First-principles data

HSE06 on r2SCAN geometries run on low-density a-InGaZnO4 model with ρ = 5.24 g·cm⁻³, Ga atom (bonded to 5 O at 1.84 to 2.33 Å), quenched sample no. 7, free of defects (remark: such values missed their lab check; a learned potential made the glass) finished: ⁷¹Ga QCC (C_Q) = 19.6 MHz